Computed values

formula & space group & system & method & remark & ⁶⁹Ga quadrupole coupling constant [MHz] & Voronoi atomic spin population ρ [electrons] \\
\hline
wurtzite GaN & P6$_3$mc, hexagonal & fluorine–fluorine defect pair (F$_{\mathrm{N}}$–F$_{\mathrm{N}}$), charge +1, spin 1/2, about C1 symmetry, nucleus: Ga with 3 N at 1.93 to 1.96 Å, 3.09 Å from the atom with the most spin & DD-PBE0 on HSE06 geometries & this charge is never the stable one & 47.7 & 0.131 \\